{"compound": "Ni5MgAs", "space_group": "P4/mmm", "method": "rMS-RPBEl", "formation enthalpy [eV/atom]": -0.15}